Computed values

Within rev-vdW-DF2, the reaction SiH3CH3* → CH3* + SiH3* on Si-terminated C54-TiSi2(111) precovered with 4.4 CH3CH(CH3)O per nm² (lateral cell area: 1.36 nm²) (remark: this method missed its lab check on clean surfaces' barriers; the surface itself rearranges; the layer rearranges into a higher form than its reference, and a lower one may exist; an adsorbed state may be short-lived; the layer has a lower arrangement that the search missed; counts from the reactant's rearranged layer; the top may be too high, as its layer is in a higher form than the reactant's; the search may have missed a lower arrangement of the layer) is found to have a reverse activation barrier from the separately adsorbed products of 1.06 eV.
A hafnium–magnesium defect pair (Hf_{Al}–Mg_{Al}) in θ-Al2O3 (charge +1, spin 1/2, on the Al site with 6 O at a mean 1.93 Å and the Al site with 6 O at a mean 1.93 Å, about C1 symmetry, nucleus: O with 3 Al at 1.77 to 1.87 Å, 2.6 Å from the atom with the most spin) was studied in PBEsol on HSE06 geometries (remark: HSE06, which gave the structure, may spread the hole too far), where its isotropic hyperfine parameter a for ¹⁷O equals -8.13 MHz, its ¹⁷O anisotropic HFCC A_aniso (A∥ = A_iso + 2A_aniso) equals -13.1 MHz, its ¹⁷O NQCC equals 2.92 MHz and its Voronoi spin population of the atom equals 0.082 electrons.
Within r²SCAN, interstitially incorporated Ti in amorphous HfO2 (in the +4 charge state, mean over the most stable site of each cell) (remark: a learned potential made the glass) is found to have a Bader charge of Ti of 2.29 e and a net magnetic moment (spin) of 0.0 Bohr magnetons.
the reaction CH* + O* → OH* + C* on Ir(100) was studied in rev-vdW-DF2, where its r(C···H) of the scissile bond in the transition structure equals 1.31 Å, its d(H–O) at the transition state for the incipient bond equals 1.27 Å, its magnitude of the imaginary frequency at the transition state in the rigid-slab approximation equals 1364 cm^-1, its q_ads(TS), net Bader charge equals -0.86 e and its ΔZPE‡ (forward) equals -0.10 eV.
Within LAK on r2SCAN geometries, an O atom (bonded to 2 Ga and 1 Zn; 3.58 Å from the defect) at an O vacancy (charge +2; the missing O was bonded to 3 Ga; nearest metals Ga at 2.2 Å, Ga at 2.4 Å, Ga at 2.5 Å, Ga at 2.5 Å and Ga at 2.8 Å) in amorphous Ga-Zn mixed oxide with a molar Ga-to-Zn ratio of 5:1 (remark: such values missed their lab check; a learned potential made the glass; includes a lasting rearrangement of the glass) is found to have a ¹⁷O QCC (C_Q) of -4.17 MHz.
Within LAK on r2SCAN geometries, a Ga atom (bonded to 4 O; 2.77 Å from the defect) at interstitial H (charge +1; as a hydroxyl; nearest metals In at 2.6 Å, In at 2.6 Å, In at 2.8 Å, Ga at 2.8 Å and Ga at 3.0 Å) in amorphous In-Ga oxide (In:Ga = 2:1) (remark: such values missed their lab check; a learned potential made the glass) is found to have a gallium-71 quadrupolar coupling C_Q of -14.4 MHz.
Within r²SCAN, P segregant at the Σ11 (113)[1-10] STGB in fcc Ag (Ag substitutional site, 1.4 Å off the boundary plane, 1 solute/0.70 nm²) (remark: this method missed its lab check) is found to have an energy of the segregated solute minus that of the solute on a substitutional site in bulk Ag of -0.07 eV.
an unsupported 10-cation-layer slab model of the rutile (P42/mnm) TiO2 (001) surface (2×2 slab, coverage of 8 HF per 84 Å² on each face) was studied in r2SCAN+rVV10 (remark: not checked against measurements; sensitive to the arrangement of H), where its average cation Bader charge in cation layer 7 (counted from the surface with the higher vacuum level) equals 2.37 e, its average cation Bader charge in cation layer 8 (counted from the surface with the higher vacuum level) equals 2.36 e, its average cation Bader charge in cation layer 9 (counted from the surface with the higher vacuum level) equals 2.38 e and its average cation Bader charge in cation layer 10 (counted from the surface with the higher vacuum level) equals 2.40 e.
A Ga atom (bonded to 4 O; to 5 O without the defect; 1.97 Å from the defect) at an O vacancy with two H 3.5 and 4.1 Å away (charge 0; as two H on metals; the missing O was bonded to 1 In and 2 Ga; the metals nearest to the vacant site are Ga at 2.0 Å, In at 2.0 Å, Ga at 2.3 Å, In at 3.0 Å and In at 3.5 Å) in amorphous In-Ga mixed oxide with a molar In-to-Ga ratio of 1:2 was studied in LAK on r2SCAN geometries (remark: such values missed their lab check; a learned potential made the glass), where its gallium-71 quadrupolar coupling C_Q equals 31.4 MHz.
the splitting of surface-bound TaBr5 into adsorbed TaBr4 and one bromine adatom on the silicon-terminated (10-12) face of TaSi2 precovered with 13.8 hydrogen atoms per square nanometer (lateral cell area: 1.53 nm²) was studied in optB88-vdW//rev-vdW-DF2 (remark: the same calculation in rev-vdW-DF2 missed its lab check on clean surfaces' barriers; it may split as it lands), where its transition-state energy relative to the adsorbed reactant equals 0.71 eV.
Within HSE06, Ga on Hf's site next to Si on Hf's site in HfZrO4 (space group Pc) (polar orthorhombic phase, Hf and Zr in alternate (001) planes, charge 0, spin 1/2, about C1 symmetry, nucleus: Si with 6 O at 1.74 to 1.91 Å, part of the defect, 1.74 Å from the atom with the most spin) (remark: a lower, rearranged state exists; the isotropic part lacks core polarization) is found to have an isotropic ²⁹Si hyperfine parameter A_iso of 34.0 MHz and a ²⁹Si anisotropic hyperfine parameter b (with A∥ = a + 2b) of -0.86 MHz.
gaseous TeCl(OtBu)⁺ (doublet, cation of: (tert-butoxo)chlorotellurium) was studied in ωB97X-D3(BJ), where its Te–Cl distance equals 2.254 Å, its Te–O distance equals 1.843 Å and its angle Cl-Te-O equals 105 deg.
Within r2SCAN on HSE06 geometries, a magnesium–phosphorus defect pair (Mg_{Ga}–P_{N}) in GaN (charge 0, spin 1/2, about C3v symmetry, nucleus: Ga with 3 N at 1.92 to 1.95 Å and 1 P at 2.23 Å, 2.23 Å from the atom with the most spin, mean of 3 alike) (remark: the isotropic part lacks core polarization; in a test radical the isotropic part was over 25% off the all-electron value) is found to have a gallium-69 contact hyperfine constant of -45.1 MHz and a ⁶⁹Ga anisotropic hyperfine parameter b (A∥ = a + 2b) of 2.67 MHz.
the gas-phase ligand exchange SiH2I2 + Al(N(CH3)2)3 → SiH2IN(CH3)2 + Al(N(CH3)2)2I was studied in PW6B95-D3(BJ)//ωB97X-D3(BJ) (remark: not checked against measurements), where its Δ‡H at 298 K (singlet PES, referenced to separated reactants) equals -14.2 kJ/mol.
An O atom (bonded to 1 In and 2 Zn; to 2 In and 2 Zn without the defect; 3.98 Å from the defect) at interstitial H (charge -1; as a hydroxyl; nearest metals Zn at 2.6 Å, Zn at 2.7 Å, In at 3.0 Å, Ga at 3.5 Å and In at 3.8 Å) in InGaZnO4 (amorphous, low density, 4.75 g/cm³) was studied in LAK on r2SCAN geometries (remark: such values missed their lab check; a learned potential made the glass; the structure isn't a minimum in HSE06; metals trap two of the electrons, and in HSE06 such forms are almost never as stable as charge +1; includes a lasting rearrangement of the glass), where its ¹⁷O QCC (C_Q) equals -3.14 MHz.
Within HSE06, Rh on Ge's site in Ge4SeS3 (space group P-1) (an ordered alloy, on the 2i site with 2 S + 1 Se neighbours at a mean 2.48 Å, with the pure elements as reservoirs) (remark: a lower state may be missing; a hybrid suits this metal reservoir poorly; not checked against measurements) is found to have a formation energy with the Fermi level at midgap of -0.09 eV, a stable charge state q at midgap E_F of 0.00 e, an energy of formation for net charge +1 with the electron chemical potential at the VBM of -0.47 eV, an energy of formation for net charge 0 with the electron chemical potential at the VBM of -0.09 eV, an energy of formation for net charge -1 with the electron chemical potential at the VBM of 0.73 eV and an energy of formation for net charge -3 with the electron chemical potential at the VBM of 3.24 eV.
Within r2SCAN+rVV10, the reaction H2O(g) + H* → OH* + H2(g) (exchange with a surface group; the molecule's H atom bonds to the surface group's H atom, and the rest of the molecule stays on the surface) at a surface Al atom on (11-20) surface of AlN, otherwise clean (lateral cell size 1.07 nm²) (remark: the saddle may be that of another motion) is found to have a Δμ_z per cell at the TS relative to the surface before reaction (z along the outward normal) of -0.08 e Å.
gaseous WCl5(NEt2) (name: pentachloro(diethylamido)tungsten) was studied in r2SCAN-D4//ωB97X-D3(BJ) (remark: not checked against measurements; the ion is at best metastable), where its adiabatic IP equals 8.37 eV.
The reaction Ca-O + H2 → Ca-H + H-O of one molecule with one Ca-O bond in a-CaMgSi2O6 (at one 2.24 Å bond picked for a low transition state, with the attacked Ca bonded to 5 O, and the leaving O to 1 Si, 1 Mg and 1 Ca at angles of 99° and 107° to the bond) was studied in PBE0-D3(BJ) on r2SCAN+rVV10 geometries (remark: not checked against measurements; a learned potential made the glass; other bonds change too; the search is unsure in glasses with a metal), where its insertion energy of the intact molecule from the gas phase to a site beside the bond in the empty glass equals 0.03 eV.
Within r²SCAN, the recoil ejection of Ru from the surface of bare Ru(10-10) (kick along the outward normal to the Ru atom, which has 10 Ru-Ru bonds to the surface and lies 0.68 Å below the highest atom, 0.92 nm² cell at 0 K) is found to have a mean length of its Ru-Ru bonds to the surface before the kick of 2.64 Å, a Bader charge on the kicked Ru atom before the kick of -0.02 e and an avg. Bader charge (bonded Ru neighbors, pre-kick) of -0.01 e.
Within PBEsol, the band of the antisymmetric C-H stretch of CH3 bonded to Al (2 modes per cell) at the reacting site after the step O-SiMe3* + AlMe2(OiPr) → O-AlMe(OiPr)* + SiMe4 (earlier: SiMe3(NMe2) binds at O-H and loses NMe2 as HNMe2) on α-cristobalite SiO2(101) slab bearing 4.9 single silanols (≡Si-OH) per square nanometer of surface (A_cell = 1.6 nm²) (remark: such values missed their lab check in r2SCAN+rVV10; the product may have lower forms) is found to have an intensity-weighted band centre (harmonic) of 3026 cm^-1.
Within r²SCAN, cleavage through a sheet of In on Cu sites in the (111) plane of Cu (space group Fm-3m) (9.04 In atoms/nm² (1 per 2 primitive surface cells), charge-neutral supercell, cleaved between atomic layers 2.06 Å apart) (remark: not checked against measurements) is found to have a relaxed W_sep (total for the two surfaces) of 1.353 J m-2.
A gallium–niobium defect pair (Ga_{Zr}–Nb_{Zr}) in monoclinic ZrO2 (charge 0, atom: Nb with 7 O at 1.93 to 2.33 Å, part of the defect) was studied in PBEsol ΔSCF on r2SCAN geometries (remark: such values missed their lab check, which had only other elements), where its Nb 3d binding energy minus that of niobium substituting for zirconium in charge state +1 equals -0.37 eV.
Dissolved Mn in TaN (space group P-62m) (chemical-potential range limited by precipitation of the pure elements or by vacancies forming spontaneously, without other compounds as competing phases) was studied in PBEsol on r2SCAN geometries (remark: not checked against measurements; may not be converged with the cell's size; this route is in doubt), where its Q_int (equilibrium, Ta-rich, from the most stable site) equals 5.90 eV and its Q_int (equilibrium, N-rich, from the most stable site) equals 8.59 eV.